We ran r²SCAN+rVV10 with HSE06 band edges on I-42d ZnGeAs2(100) on Cmc21 SrBi2Ta2O9(100) and found that its valence offset (film less substrate) is 3.47 eV and its conduction offset (film less substrate) is 0.755 eV.